Calculated properties

gas-phase reaction BMe2(SMe) → BMe2 + SMe by a collision-limit estimate on ωB97M(2)//PBE0-D3(BJ) (remark: not checked against measurements) => maximum possible log10 k∞ at 200 °C, k∞ in s⁻¹ -30.4, maximum possible log10 k∞ at 300 °C, k∞ in s⁻¹ -21.8, maximum possible log10 k∞ at 400 °C, k∞ in s⁻¹ -15.7
wurtzite gallium nitride, P–N complex (P_N–N_i), net charge -1 e by r2SCAN => Bader charge on a single N atom at 0.8 Å from the defect centre -1.86 e, Bader charge on a single Ga atom at 2.0 Å from the defect centre 1.61 e, Bader charge on a single Ga atom at 2.2 Å from the defect centre 1.61 e, Bader charge on a single Ga atom at 2.5 Å from the defect centre 1.39 e, Bader charge on a single Ga atom at 2.6 Å from the defect centre 1.68 e, Bader charge on a single Ga atom at 2.7 Å from the defect centre 1.41 e
AlFI3 on Al-terminated γ-TiAl(110) by RPBE//rev-vdW-DF2 (remark: the same calculation in rev-vdW-DF2 missed its lab check) => formation energy referenced to solid Al and gas-phase HF, HI and H2 -5.14 eV
thermal CoSi ALD on Co/Si-terminated CoSi(100) using Co(iPr-dad)2/SiH2I2 cycles, doses: 10 Pa for 2 s then 100 Pa for 10 s, with 5 s purges, iPr-dad: 1,4-diisopropyl-1,4-diazabutadiene by a mean-field microkinetic model on RPBE//rev-vdW-DF2 (worse than guessing on published processes) (remark: this model missed its lab check; growth from the precursor alone may be false; the model has no sink for the precursor's carbon, so any that stays limits growth; some by-products' volatility is assumed; no growth of CoSi; that may be false, as this functional puts deposition too far uphill) => net Co GPC at 400 °C 0.00 atoms/nm², net Si GPC at 400 °C 0.00 atoms/nm²
adsorbed HCOOH on unpassivated Si(100) with a p(2×2) buckled-dimer reconstruction, coverage 0.85 per nm², reacted: split into CHO2 (on Si) and H (on Si), 1 O-H bond opened by r2SCAN+rVV10 (remark: this method missed its lab check; other products may be lower) => ΔE_ads, reactive, from the gas phase (exothermic < 0) -2.70 eV
gas-phase reaction SnH3(SiMe3) → SnH3 + SiMe3 by ωB97M(2)//PBE0-D3(BJ) => bond strength as the dissociation enthalpy at T = 298 K 290.9 kJ/mol
cubic MgO (magnesium oxide) in Fm-3m, cubic, sheared along [1-10] on (110), cell otherwise free to relax by RPBE (remark: not checked against measurements; in r2SCAN an instability sets in before the peak) => engineering shear strain at peak shear stress 24.5 %
Si0.5Ge0.5(100)-(2×1):H (one H bonded to each dimer atom), band of the bend of GeH bonded to two Ge and Si (2 modes per cell) at the reacting site after the step Si-H* + Hf(NMe2)4 → Si-Hf(NMe2)3* + HNMe2, cell area 1.2 nm² by rev-vdW-DF2 (remark: one random arrangement of the alloy; the product may have lower forms) => mean harmonic wavenumber weighted by IR intensity 550 1/cm
perovskite modification of CaZrO3, (001) film, 0% biaxial epitaxial strain, Pnma, apc ≤ bpc by PBEsol (remark: the same calculation in r2SCAN+rVV10 missed its lab check; r2SCAN+rVV10 missed a lab check of how strain shifts anatase's soft mode) => soft-mode frequency (E ∥ a) 174 1/cm, ω_soft (E ∥ b) 87 1/cm, soft TO mode frequency for E ∥ c 174 1/cm, relative weight of the soft mode in the phonon part of the permittivity (E ∥ a) 0.18, relative contribution of the soft mode to the lattice dielectric constant along b 0.64, soft-mode share of the c-axis lattice permittivity 0.19
Cu_Ti in a-TiSi, arithmetic mean over sites by r2SCAN (remark: a learned potential made the glass) => Bader charge on the Cu atom -0.24 e, Cu Bader volume 14.3 Å^3, magnetic moment of Cu 0.0 Bohr magnetons, shortest interatomic distance from Cu 2.42 Å
decomposition of adsorbed CCN to adsorbed CN and adsorbed atomic carbon on Al-terminated RuAl(100) by harmonic transition-state theory on optB88-vdW//rev-vdW-DF2 (remark: the same calculation in rev-vdW-DF2 missed its lab check on barriers) => decadic logarithm of the forward rate coefficient in s⁻¹ at 200 °C -5.5, decadic logarithm of the forward rate coefficient in s⁻¹ at 300 °C -2.2, decadic logarithm of the forward rate coefficient in s⁻¹ at 400 °C 0.1, log10 of the reverse reaction rate per site in s⁻¹ at unit coverages and 300 °C 2.4
gaseous RhCp(cod), name: (1,5-cyclooctadiene)(cyclopentadienyl)rhodium by binary-encounter-Bethe (BEB) theory on Hartree-Fock orbitals with an ωB97M-V threshold (remark: not checked against measurements; Hartree-Fock's electronic state may differ from DFT's) => total EI cross section (50 eV) 33.4 Å², total EI cross section (70 eV) 35.5 Å², total EI cross section (100 eV) 34.6 Å², total EI cross section (200 eV) 27.7 Å², total EI cross section (500 eV) 16.3 Å², total EI cross section (1000 eV) 9.92 Å²
the gas-phase reaction B(CF3)Cl2 → BCl2 + CF3 by r2SCAN-D4//PBE0-D3(BJ) (remark: not checked against measurements) => bond strength as the dissociation enthalpy at T = 298 K 382.2 kJ/mol
W in place of one Si atom in the top plane of the Mo/Si-terminated tetragonal MoSi2(110) surface by BEEF-vdW on rescaled rev-vdW-DF2 geometries (remark: the same calculation in rev-vdW-DF2 missed its lab check on pure metals) => E_sub (W replacing Si, solid W and Si as references) 1.08 eV, seg. energy (ref. like site at depth 4.5 Å, negative favors this site) -2.19 eV
4H-silicon carbide in P6_3mc, hexagonal, N interstitial defect (N_i), 4H polytype, charge +1, C1 but nearly Cs symmetry, local vibrational mode: the highest of 3, mainly a stretch of C-N by r2SCAN => fraction of the mode's kinetic energy on a C atom 1.32 Å from the defect's N atom 0.50, kinetic energy distribution (KED) fraction for the N atom in the defect 0.48, angle between the c axis and the displacement of the defect N atom 51 °
an isolated pair of neutral Ne and Sn atoms, lowest electronic state found, head-on collision, by centre-of-mass energy by scalar-relativistic CCSD(T) (remark: not checked against measurements) => turning-point distance for a collision energy of 1000 eV 0.4983 Å, turning-point distance for a collision energy of 3000 eV 0.3285 Å
Ru(0001) surface with a monolayer of hydrogen adsorbed at fcc hollow sites, Ti atom (in C8H25N4Ti, which has no bond to the surface; bonded to 4 N) of reacted Ti(NMe2)4 (turned into C8H25N4Ti (with H from the slab, with no bond to the surface)), adsorbed at an areal density of 0.99/nm² by r2SCAN ΔSCF on r2SCAN+rVV10 geometries (remark: its lab check passed, but had no case like this; its calibration, in a metal, may not carry over; other products may be lower; a charge-transfer final state, so the main line may lie higher; less sure for a transition metal in a compound) => titanium 2p3/2 electron binding energy below the Fermi level after calibration against a single experimental peak 455.63 eV
rock-salt SnP in Fm-3m by r2SCAN (remark: not checked against measurements) => specific Sharvin conductance, (001) plane 0.727 ×10¹⁵ S/m², specific Sharvin conductance, (110) plane 0.831 ×10¹⁵ S/m², specific Sharvin conductance, (111) plane 0.875 ×10¹⁵ S/m², ⟨G/A⟩ in the ballistic limit, averaged over all plane normals 0.817 ×10¹⁵ S/m²
hydroxylated wurtzite ZnO(0001), with 5.6 bridging OH per nm², C atom (in C2H5O3Zn; bonded to 2 H, O and C) of the adsorbed product of the step O-ZnEt* + O3 → O-Zn(CH2CH2-OOOH)* (earlier: ZnEt2 binds at O-H and loses Et as C2H6), coverage 0.92 per nm² by PBEsol ΔSCF on r2SCAN+rVV10 geometries (remark: its lab check passed, but had no case like this; the slab has an unscreened polarization field; the slab's own field lowers the top's lines by roughly 0.2 eV against the substrate's; the product may have lower forms) => EB(C 1s) (adsorbate-free surface E_vac = 0, calibrated to one experimental line) 289.74 eV
aminated monoclinic HfO2(001) (3.8 bridging NH2/nm², 3.8 bridging OH/nm²) after adsorption of 7.6 HCl/nm², removal of one surface atom as H2O(g), 1.05 nm² surface cell by HSE06//r2SCAN+rVV10 (remark: not checked against measurements; a rebuilt layer, which a real surface needn't reach; an upper bound; the starting surface has a lower form) => energy cost of removal at the easiest site found, with any ligands abstracted from the surface 1.44 eV
TaAs in I41md, free-standing 1.76 nm thick (001) film, 12 atomic layers, unlike faces with the top one Ta-terminated by PBEsol on rescaled r2SCAN geometries (remark: not checked against measurements) => energy per atom relative to the bulk crystal at 0 K 0.292 eV atom⁻¹, effective surface energy γ_eff at 0 K (excess energy per nominal area) 2.40 J m-2
Mo(CO)(NO)* → Mo(CO)* + NO* on Mo(111) by RPBE//rev-vdW-DF2 (remark: only an estimate, as no saddle converged) => activation energy from the adsorbed reactant 0.57 eV
AbA BaB AbA BaB AbA stacking polytype of 5-layer WS2, stacking written from the bottom layer up, anion sites capitalized by r2SCAN+rVV10 => lattice constant (fixed at the monolayer value) 3.173 Å
gas-phase dissociation AlMe(Me-amd)⁻ → Al(Me-amd)⁻ + CH3, Me-amd: N,N'-dimethylacetamidinato by ωB97M-V//ωB97X-D3(BJ) (remark: not checked against measurements) => D(0 K) 2.80 eV
gas-phase oxidative-addition pathway from Pt(CH3)2(CO) + H2 to PtH2(CH3)2(CO) by transition-state theory with Eckart tunneling on CCSD(T)//ωB97X-D3(BJ) (remark: the same calculation in ωB97M-V missed its lab check on rates; needs a change of spin, so may be far slower; may be far slower at low pressure; a path in another spin may be far faster; strong spin-orbit coupling is left out; its basis overbinds saddles with such heavy atoms, so the barrier is probably too low) => log10 of the triplet-channel high-pressure limiting rate coefficient in cm³ molecule⁻¹ s⁻¹ at 100 °C -39.4, log10 of the triplet-channel high-pressure limiting rate coefficient in cm³ molecule⁻¹ s⁻¹ at 200 °C -33.5, log10 of the triplet-channel high-pressure limiting rate coefficient in cm³ molecule⁻¹ s⁻¹ at 300 °C -29.5, log10 of the triplet-channel high-pressure limiting rate coefficient in cm³ molecule⁻¹ s⁻¹ at 400 °C -26.8
3C-SiC (F-43m) with B on 3.7% of the C sites (1.8×10²¹ cm⁻³), periodic array of neutral dopants, at the undoped r2SCAN lattice, no spin-orbit coupling by r2SCAN (remark: not checked against measurements; its carriers are neither clearly free nor bound) => EC(doped) − EC(undoped) with the host cores aligned 0.085 eV, unfolded weight at the conduction band edge Ec 99 %, percentage contribution of boron to the conduction band minimum (CBM) 1.4 %, CB edge exchange splitting (minority spin minus majority spin) 0.008 eV
amorphous 1:3:2 indium-gallium-zinc oxide, O atom (bonded to 1 In, 1 Ga and 2 Zn at 1.82 to 2.17 Å), non-defective cell, melt-quench realization 2 by r2SCAN (remark: such values missed their lab check; a learned potential made the glass) => electric quadrupole coupling constant C_Q of the O-17 nucleus -3.15 MHz, quadrupolar asymmetry 0.35
tetragonal (P42/nmc) ZrO2 with uncompensated vacancies on 1.56% of the O sites, clamped to the polar phase's (001) plane at +2% biaxial strain, in its own lowest orientation, Zr32O63 cell by LDA (remark: not checked against measurements; the tetragonal cell is distorted, and is tetragonal only on average) => average high-frequency dielectric constant ε∞ 5.43
P21/c Hf0.5Zr0.5O2 with 12.5% of the cations replaced by La and 12.5% by Ta, fully relaxed, single Hf12Zr12La4Ta4O64 SQS by HSE06 on r2SCAN+rVV10 geometries (remark: not checked against measurements; the polar phase is strongly distorted) => energy relative to the polar orthorhombic Pca2_1 phase -2.6 meV per formula unit
gaseous Co(PF3)3⁻, singlet, anion of: tris(trifluorophosphine)cobalt by ωB97X-D3(BJ) => vibrational zero-point energy 0.848 eV
gallium zinc oxide (amorphous, 1 Ga per 5 Zn), O atom (bonded to 4 Zn at 1.90 to 2.04 Å), non-defective cell, melt-quench realization 2 by r2SCAN with semicore states (remark: such values missed their lab check; a learned potential made the glass) => electric quadrupole coupling constant C_Q of the O-17 nucleus -1.90 MHz
hydrogenated amorphous silicon nitride (SiN:H) with 20% H (modelled as Si44N62H26), reaction Si-N + NH3 → Si-NH2 + H-N of one molecule with one Si-N bond, at one 1.79 Å bond picked for a low transition state and for a low product, with the attacked Si bonded to 1 H and 3 N, and the leaving N to 1 H and 2 Si at angles of 109° and 136° to the bond, in the product by r2SCAN+rVV10 (remark: the glass is a bond-switching model) => attacked-Si Bader charge 3.02 e, Bader charge q(N) of the leaving atom -1.60 e, Bader charge of the nitrogen from the molecule -1.66 e, Bader charge on the transferred H atom 0.42 e